DFT results

formula	system	method	remark	E_seg relative to a substitutional site in bulk Mo (negative if bound) [eV]
beryllium solute at the Σ3[1-10](112) symmetrical tilt grain boundary in body-centered cubic molybdenum	substituting on the most open Mo site, one solute atom per 0.73 nm²	DFT (r2SCAN)	this method missed its lab check	0.14